Crystal; Space group; Functional; Theoretical blueshift of the absorption onset from the bandgap [eV]; Direct absorption edge (α = 10 μm⁻¹) [eV]; Direct optical absorption coefficient α at λ = 589 nm [per μm]; Theoretical maximum power conversion efficiency of a 0.5 μm thick solar cell from direct absorption [%]
Tl₂MnSnTe₄; I4̄2m, #121; r2SCAN+rVV10 shifted to the HSE06 gap; 0.41; 1.71; 23; 19.7
Pb₂MnUO₆; C2/m, #12; r2SCAN+U shifted to the HSE06 gap; 0.72; 3.26; 0.00; 7.9